First-principles data

MVS run on Ga2AgSc2 in #12 finished: DOS near EF (about ±0.4 eV) = 0.545 states/eV per atom
mBEEF run on HfRuSi in Pnma finished: DOS near EF (about ±0.4 eV) = 0.377 states/eV per atom
DFT-PBEsol run on Ni3Pt4Co3Fe6 in #65, iridium substitutional on cobalt (Ir_Co) (next to 8 Fe and 4 Pt), on 1 of 6 sublattice sites finished: DOS near EF (about ±0.4 eV) = 0.923 states/eV per atom, spin polarisation in the vicinity of the Fermi level = -30.07 %, total spin moment ms of the cell = 48.51 Bohr magnetons, largest single-site spin moment (m_max) = 2.817 Bohr magnetons
DFT (LDA) run on HfCu2P2 in #12 finished: DOS near EF (about ±0.4 eV) = 0.166 states/eV per atom
DFT (r2SCAN) run on Y8As3Te4Se in R-3m, neutral Y interstitial, 32-atom cell finished: DOS near EF (about ±0.4 eV) = 0.457 states/eV per atom
DFT (LDA) run on C14 Laves phase ScTc2 in P63/mmc, neutral Tc vacancy (6-fold site), 36-atom cell finished: DOS near EF (about ±0.4 eV) = 0.979 states/eV per atom
HISS run on PtCuSb in #216 finished: DOS near EF (about ±0.4 eV) = 0.369 states/eV per atom
hybrid DFT (HSE06) run on Ni9PdCo3Fe3 in #6, neutral iron on the nickel site (Fe_Ni) (site 6 of 9), supercell size: 32 atoms finished: DOS near EF (about ±0.4 eV) = 0.285 states/eV per atom, spin polarisation in the vicinity of the Fermi level = -31.56 %, total spin moment ms of the cell = 47.4 Bohr magnetons, largest single-site spin moment (m_max) = 3.398 Bohr magnetons